DFT results

ZnAl2Se4 (P-42m), neutral Al vacancy, 56-atom cell; r2SCAN meta-GGA; net spin moment of the cell: 1 μB; largest spin moment on one atom: 0.288 μB
Nb4Co5Sb5 (I-4), neutral Sb vacancy (4-fold site), 28-atom cell; DFT (PBEsol) (remark: doubtful); net spin moment of the cell: 0.260 μB; largest spin moment on one atom: 0.034 μB
tetragonal W-Ir-Pd compound W₂Ir₉Pd (P4/mmm), neutral V_Pd center, cell size N_atoms = 48; r2SCAN meta-GGA; mean outward shift of the defect site's first shell of neighbours: -0.031 Å; largest shift of a host atom: 0.048 Å
La2Rh2Pd (P4/mbm), (101) surface, 12.0 Å film; HISS (remark: doubtful: it includes the strain energy of another functional's geometry); surface energy: 0.96 J/m²